Computed values

LC-ωPBE-D3(BJ)/SMD//B3LYP-D4 gives the aqueous cleavage of the Si-C bond of Si(OH)2-CH2 in the ring Si(OH)2CH2(SiH2CH2) (a cluster model of SiC or SiCO) by F⁻ (microsolvated by 3 extra waters, 1 mol/L etchant, associative route) (remark: this method missed its lab check) a G_rel of the reactant complex (RC) at 25 °C, with the infinitely separated reactants set to zero of 23.1 kJ/mol, a relative Gibbs energy of TS1 (Si-F formation, 25 °C, separated reactants taken as zero) of 57.8 kJ/mol, a Gibbs free energy change for forming the intermediate adduct from the separated reactants at 25 °C of 51.9 kJ/mol, a ΔG(isolated reactants → transition state 2) for Si–C cleavage accompanied by H transfer at 25 °C of 85.6 kJ/mol and a relative Gibbs energy of the post-reaction complex (25 °C, separated reactants as zero) of -124.8 kJ/mol. rev-vdW-DF2 predicts that the band of the O-H stretch of weakly hydrogen-bonded OH bonded to two Al (2 modes per cell) at the reacting site before the step O-H* + O-HfCl3* → (O)2HfCl2* + HCl (earlier: HfCl4 binds at O-H and loses Cl as HCl) on hydroxylated α-Al2O3(0001), with 15.3 bridging OH per nm² (1.4 nm² cell) (remark: such values missed their lab check in r2SCAN+rVV10) has an intensity-weighted band center in the harmonic approximation of 3581 1/cm. HSE06 gives a N(O) center in MgO (magnesium oxide) (spin-polarized, total moment 0 μB at charge state +3 and 1 μB at charge state +2) (remark: it has rearranged away from the named sites; one charge is never the lowest (negative U)) a ΔQ (+3/+2) of 5.11 amu^½ Å and a maximum displacement of any atom between the q = +3 and q = +2 geometries of 0.85 Å. RPBE on r²SCAN geometries predicts that the recoil ejection of SiF2 from the surface of amorphous SiO2 bearing free OH, reconstructed and then loaded with 5.5 HF per square nanometre (SiF2 recoiling as a unit along the outward normal, bound to the surface by 2 Si–O bonds, its Si initially 2.10 Å below the uppermost atom, 1.45 nm² supercell at 0 K) (remark: not checked against measurements; a learned potential made the glass) has an E_removal (neutral SiF2 to infinite separation, unrelaxed) of 9.28 eV. RPBE predicts that Co substituting for Si at the Σ5 (210)[001] symmetric tilt grain boundary in fluorite NiSi2 (one solute atom per 1.30 nm²) (remark: not checked against measurements) has an impurity segregation energy at the most favourable site with respect to a substitutional lattice site in bulk NiSi2 (negative = exothermic) of -0.58 eV. PBEsol ΔSCF on r²SCAN+rVV10 geometries gives a C atom (bonded to 2 H, N and C) of intact adsorbed HNEtMe on bare Rh(111) (coverage 1.01 per nm²) (remark: its lab check passed, but had no case like this) a C 1s core-level binding energy relative to EF (calibrated against one experimental peak) of 285.59 eV. r²SCAN gives an O atom (bonded to 4 Zn; 2.90 Å from the defect) at an O vacancy holding two H (charge 0; as two H on metals; the missing O was bonded to 1 Ga and 3 Zn; nearest metals Zn at 2.0 Å, Ga at 2.2 Å, Zn at 2.3 Å, Zn at 2.3 Å and Ga at 3.3 Å) in Ga-Zn-O in the amorphous phase (Ga:Zn at. ratio 1:2) (remark: such values missed their lab check; a learned potential made the glass) a ¹⁷O QCC (C_Q) of 2.52 MHz and an electric field gradient asymmetry parameter of 0.48. HSE06 gives the V(N)–Sc(Ga) pair in GaN (gallium nitride) (charge -1, spin 1, about Cs symmetry, nucleus: N with 4 Ga at 1.92 to 2.00 Å, 3.64 Å from the atom with the most spin, mean of 4 alike) (remark: the ground state is unsure) a spin-up minus spin-down p occupation in the atom's PAW sphere of 0.042 electrons.